Calculated properties

At the HSE06 hybrid DFT level, Sb incorporated on the Ga sublattice (Sb(Ga)) in zinc-blende gallium monoarsenide (in its lowest form at each charge) shows a triply degenerate eigenvalue of the elastic dipole tensor (q = +1, E_F = E_v, > 0 for dilatation of the crystal) of 8.1 eV.